Calculated properties

- pristine W(110) against a methylated amorphous SiO2 model of SiOCH bearing 2.8 Si-CH3 and 1.4 OH groups per nm², initial uptake of bis(ethylcyclopentadienyl)ruthenium with no inhibitor, p_precursor = 10 Pa: transition-state theory on optB88-vdW//r²SCAN+rVV10 (no better than guessing on published processes) (remark: r2SCAN+rVV10 missed its lab check on sticking probabilities; first steps on ideal surfaces, not a film's selectivity; one patch of a glass that a learned potential made; the slab may have a lower form; this approach missed its lab check on selectivity; uptake on SiOCH may be too high; uptake on W(110) may be too high) log10[uptake rate on W(110) / uptake rate on SiOCH] at 250 °C 14.7, log10[uptake rate on W(110) / uptake rate on SiOCH] at 350 °C 12.4